Simulation summary

At the HSE06 on r2SCAN geometries level, an O atom (bonded to 1 Ga and 2 Zn at 1.80 to 1.98 Å) in a-InGaZnO4 (cooling rate 3 K/ps) (defect-free, melt-quenched sample 7) (remark: such values missed their lab check; a learned potential made the glass) shows a ¹⁷O C_Q of 5.57 MHz.

According to r2SCAN meta-GGA, an O atom (bonded to 1 In, 1 Ga and 1 Zn; 3.62 Å from the defect) at interstitial H (charge -1; as H on metal; nearest metals Ga at 1.6 Å, Ga at 2.3 Å, Zn at 2.6 Å, Zn at 3.1 Å and Zn at 3.3 Å) in amorphous In-Ga-Zn oxide (In:Ga:Zn = 1:3:6) (remark: such values missed their lab check; a learned potential made the glass; usually not the lowest form at this charge) has a ¹⁷O C_Q of 5.18 MHz and an EFG asymmetry parameter η of 0.52.

According to LAK on r2SCAN geometries, an O atom (bonded to 1 In and 3 Zn; 2.58 Å from the defect) at interstitial H (charge -1; as H on metal; nearest metals Zn at 1.6 Å, Zn at 1.7 Å, Zn at 2.4 Å, Zn at 2.6 Å and Zn at 3.1 Å) in amorphous In-Zn-O with In:Zn = 1:5 (remark: such values missed their lab check; a learned potential made the glass; usually not the lowest form at this charge) has a ¹⁷O C_Q of 4.64 MHz.

At the r2SCAN meta-GGA level, an O atom (bonded to 2 In and 1 Ga; to 3 In and 1 Ga without the defect; 3.45 Å from the defect) at an O vacancy holding one H (charge +1; as H on metal; the missing O was bonded to 1 In and 2 Zn; nearest metals Zn at 2.0 Å, Zn at 2.2 Å, In at 2.5 Å, Zn at 3.0 Å and In at 3.1 Å) in amorphous InGaZnO_x (In/Ga/Zn molar ratio 2/1/3) (remark: such values missed their lab check; a learned potential made the glass) shows a ¹⁷O C_Q of -3.15 MHz and an EFG asymmetry parameter η of 0.76.

At the LAK on r2SCAN geometries level, an O atom (bonded to 2 In and 2 Zn; 3.01 Å from the defect) at an O vacancy holding two H (charge 0; as two H on metals; the missing O was bonded to 1 In and 3 Zn; nearest metals Zn at 2.1 Å, Zn at 2.1 Å, Zn at 2.3 Å, In at 2.3 Å and Zn at 3.2 Å) in amorphous In-Zn-O with In:Zn = 1:3 (remark: such values missed their lab check; a learned potential made the glass) shows a ¹⁷O C_Q of 3.35 MHz.

According to LAK on r2SCAN geometries, an O atom (bonded to 1 In, 1 Ga and 1 Zn; 3.49 Å from the defect) at interstitial H (charge -1; as a hydroxyl; nearest metals Ga at 2.3 Å, Ga at 2.4 Å, Zn at 2.6 Å, Zn at 2.6 Å and Zn at 2.6 Å) in amorphous In-Ga-Zn oxide (In:Ga:Zn = 2:1:1) (remark: such values missed their lab check; a learned potential made the glass; it may ionize in a larger cell; metals trap two of the electrons, and in HSE06 such forms are almost never as stable as charge +1) has a ¹⁷O C_Q of 4.18 MHz.

According to LAK on r2SCAN geometries, an O atom (bonded to 3 Ga; 3.70 Å from the defect) at an O vacancy holding two H (charge 0; as two H on metals; the missing O was bonded to 2 Ga and 2 Zn; nearest metals Zn at 1.8 Å, Ga at 2.0 Å, Ga at 2.1 Å, Zn at 2.3 Å and Ga at 3.3 Å) in amorphous Ga-Zn-O with Ga:Zn = 5:1 (remark: such values missed their lab check; a learned potential made the glass; the sign means little, as η is near 1) has a ¹⁷O C_Q of 5.32 MHz.

At the r2SCAN meta-GGA level, an O atom (bonded to 1 In, 2 Ga and 1 Zn; 2.80 Å from the defect) at an O vacancy holding one H (charge -1; as H on metal; the missing O was bonded to 2 In, 1 Ga and 1 Zn; nearest metals Ga at 2.1 Å, In at 2.1 Å, Zn at 2.4 Å, In at 2.5 Å and In at 3.6 Å) in amorphous InGaZnO_x (In/Ga/Zn molar ratio 3/2/1) (remark: such values missed their lab check; a learned potential made the glass; metals trap two of the electrons, and in HSE06 such forms are almost never as stable as charge +1; includes a lasting rearrangement of the glass) shows a ¹⁷O C_Q of 3.28 MHz and an EFG asymmetry parameter η of 0.47.

At the LAK on r2SCAN geometries level, an O atom (bonded to 2 In and 2 Zn; 2.94 Å from the defect) at an O vacancy holding two H (charge +2; as one H on metal and a hydroxyl; the missing O was bonded to 2 In and 2 Zn; nearest metals Zn at 1.9 Å, In at 2.0 Å, In at 2.3 Å, Zn at 3.0 Å and Zn at 3.5 Å) in amorphous In-Zn-O with In:Zn = 1:2 (remark: such values missed their lab check; a learned potential made the glass; the sign means little, as η is near 1) shows a ¹⁷O C_Q of -2.74 MHz.

According to r2SCAN meta-GGA, an O atom (bonded to 2 In and 2 Zn; 4.00 Å from the defect) at an O vacancy (charge 0; the missing O was bonded to 2 In and 1 Ga; nearest metals In at 1.7 Å, In at 1.8 Å, Ga at 2.2 Å, In at 3.6 Å and Zn at 3.8 Å) in amorphous In-Ga-Zn oxide (In:Ga:Zn = 10:1:1) (remark: such values missed their lab check; a learned potential made the glass; it may ionize in a larger cell) has a ¹⁷O C_Q of 2.46 MHz and an EFG asymmetry parameter η of 0.34.

According to HSE06 on r2SCAN geometries, an O atom (bonded to 1 In, 1 Ga and 1 Zn; 3.31 Å from the defect) at an O vacancy holding one H (charge +1; as H on metal; the missing O was bonded to 2 In and 1 Ga; nearest metals Ga at 1.7 Å, In at 2.2 Å, In at 2.3 Å, Zn at 2.7 Å and Zn at 3.5 Å) in amorphous InGaZnO_x (In/Ga/Zn molar ratio 4/2/3) (remark: such values missed their lab check; a learned potential made the glass) has a ¹⁷O C_Q of 6.40 MHz.

According to LAK on r2SCAN geometries, an O atom (bonded to 1 In, 1 Ga and 2 Zn; 2.71 Å from the defect) at an O vacancy holding one H (charge +1; as H on metal; the missing O was bonded to 3 In; nearest metals In at 2.1 Å, In at 2.2 Å, In at 2.6 Å, Zn at 3.3 Å and Zn at 3.5 Å) in amorphous InGaZnO_x (In/Ga/Zn molar ratio 3/1/2) (remark: such values missed their lab check; a learned potential made the glass; the sign means little, as η is near 1) has a ¹⁷O C_Q of -3.62 MHz.

At the HSE06 on r2SCAN geometries level, an O atom (bonded to 2 In and 1 Ga; 2.98 Å from the defect) at an O vacancy (charge +2; the missing O was bonded to 1 In, 1 Ga and 1 Zn; nearest metals Zn at 2.4 Å, In at 2.5 Å, Ga at 2.8 Å, Zn at 3.1 Å and Zn at 3.3 Å) in amorphous InGaZnO_x (In/Ga/Zn molar ratio 1/3/2) (remark: such values missed their lab check; a learned potential made the glass; the sign means little, as η is near 1) shows a ¹⁷O C_Q of -5.98 MHz.

At the r2SCAN meta-GGA level, an O atom (bonded to 1 In, 1 Ga and 1 Zn; 3.89 Å from the defect) at an O vacancy holding one H (charge +1; as H on metal; the missing O was bonded to 1 In and 2 Ga; nearest metals Ga at 1.8 Å, In at 1.9 Å, Ga at 2.2 Å, Ga at 3.6 Å and Ga at 3.7 Å) in amorphous InGaZnO_x (In/Ga/Zn molar ratio 1/2/1) (remark: such values missed their lab check; a learned potential made the glass; includes a lasting rearrangement of the glass) shows a ¹⁷O C_Q of 4.28 MHz and an EFG asymmetry parameter η of 0.55.

According to LAK on r2SCAN geometries, an O atom (bonded to 2 In and 2 Ga at 1.87 to 2.57 Å) in amorphous In-Ga-O with In:Ga = 1:5 (defect-free, melt-quenched sample 2) (remark: such values missed their lab check; a learned potential made the glass) has a ¹⁷O C_Q of 3.17 MHz.

At the LAK on r2SCAN geometries level, an O atom (bonded to 3 In and 1 Zn; 3.36 Å from the defect) at an O vacancy (charge 0; the missing O was bonded to 1 In and 2 Ga; nearest metals In at 1.4 Å, Ga at 2.0 Å, Ga at 2.5 Å, Zn at 3.5 Å and Ga at 3.5 Å) in amorphous InGaZnO_x (In/Ga/Zn molar ratio 2/3/1) (remark: such values missed their lab check; a learned potential made the glass) shows a ¹⁷O C_Q of 0.96 MHz.